Calculated properties

[r²SCAN] Co₂MgTa [No. 123], +0.8% biaxial strain in the (001) plane: magnetization M = 0.33 μ_B/atom
[GGA-PBEsol] Ba2NF [R-3m], at 8 GPa (remark: without LO-TO splitting): maximum zone-center phonon frequency (no LO-TO splitting) = 424 cm^-1